Calculated properties

LiTlSSe (I212121) by MACE-MPA-0 (machine-learned potential) -> energy of formation -0.63 eV/atom
HgGaBr4 (P-1, no. 2) by HSE06+D3(BJ) (remark: without LO-TO splitting) -> top optical phonon 301 cm-1